Within ωB97X-D3(BJ), an intermediate species formed as MoO(NH₂)₃Cl and NH₃ undergo gas-phase protonolysis to MoO(NH₂)₄ and HCl (singlet, whose only reacting bonds are the old H-N and the new Mo-N, off the path) is found to have a r_H–Cl (bond formed during the reaction) of 2.02 Å and a Mayer bond order for the hydrogen–chlorine bond established in the course of the reaction of 0.26.
Within ωB97X-D3(BJ), the saddle point for the gas-phase InCl₃ + CH₃SH → In(CH₃S)Cl₂ + HCl protonolysis reaction (singlet path) is found to have a forming H–Cl bond length of 1.43 Å and a BO_Mayer(H–Cl) of the forming bond of 0.64.
Within ωB97X-D3(BJ), the saddle point for the gas-phase Ta(CH₃)₃Cl₂ + CH₃SH → Ta(CH₃S)(CH₃)₃Cl + HCl protonolysis reaction (singlet path) is found to have a forming H–Cl bond length of 1.38 Å and a BO_Mayer(H–Cl) of the forming bond of 0.70.
Within ωB97X-D3(BJ), the reactant-side complex (gas-phase protolysis, WO₂(OH)Cl + H₂O → WO₂(OH)₂ + HCl) (singlet) is found to have a r_H–Cl (bond formed during the reaction) of 2.72 Å and a Mayer bond order for the hydrogen–chlorine bond established in the course of the reaction of 0.00.
Within ωB97X-D3(BJ), the reactant-side complex in the gas-phase protolytic ligand exchange Ti(CH₃)Cl₃ + (CH₃)₃CNH₂ → Ti((CH₃)₃CNH)(CH₃)Cl₂ + HCl (singlet) is found to have a r_H–Cl (bond formed during the reaction) of 2.57 Å and a Mayer bond order for the hydrogen–chlorine bond established in the course of the reaction of 0.02.
the reactant complex of the gas-phase protolysis Mo(CH3O)2Cl3 + CH3OH → Mo(CH3O)3Cl2 + HCl (doublet) was studied in ωB97X-D3(BJ), where its r_H–Cl (bond formed during the reaction) equals 2.39 Å and its Mayer bond order for the hydrogen–chlorine bond established in the course of the reaction equals 0.06.
the transition state of the gas-phase protolysis WO2(NH2)Cl + NH3 → WO2(NH2)2 + HCl (singlet path) was studied in ωB97X-D3(BJ), where its forming H–Cl bond length equals 1.45 Å and its BO_Mayer(H–Cl) of the forming bond equals 0.66.
Within ωB97X-D3(BJ), the reactant complex of the gas-phase protolysis Nb(CH3)3Cl2 + HCOOH → Nb(HCOO)(CH3)3Cl + HCl (singlet) is found to have a r_H–Cl (bond formed during the reaction) of 2.14 Å and a Mayer bond order for the hydrogen–chlorine bond established in the course of the reaction of 0.13.
the saddle point for the gas-phase PtCl₂(CO)₂ + HBr → PtBrCl(CO)₂ + HCl protonolysis reaction (singlet path) was studied in ωB97X-D3(BJ), where its forming H–Cl bond length equals 1.52 Å and its BO_Mayer(H–Cl) of the forming bond equals 0.49.
the reactant-side complex in the gas-phase protolytic ligand exchange HfCl₄ + CH₃C(O)OH → Hf(CH₃C(O)O)Cl₃ + HCl (singlet) was studied in ωB97X-D3(BJ), where its r_H–Cl (bond formed during the reaction) equals 2.10 Å and its Mayer bond order for the hydrogen–chlorine bond established in the course of the reaction equals 0.14.
Within ωB97X-D3(BJ), the saddle point for the gas-phase ZrCl₄ + CH₃SH → Zr(CH₃S)Cl₃ + HCl protonolysis reaction (singlet path) is found to have a forming H–Cl bond length of 1.39 Å and a BO_Mayer(H–Cl) of the forming bond of 0.68.